Simulation summary

- O-site N dopant in a-InGaZnO4, oxygen site, original nearest neighbors: Ga 2.02 Å, In 2.11 Å, In 2.16 Å, In 2.29 Å: r2SCAN (remark: a learned potential made the glass; not checked against measurements, and a related check on crystals missed; a single hole may be bound too weakly; one site in one model; includes a lasting rearrangement of the glass) effective Hubbard correlation energy U of the defect -0.16 eV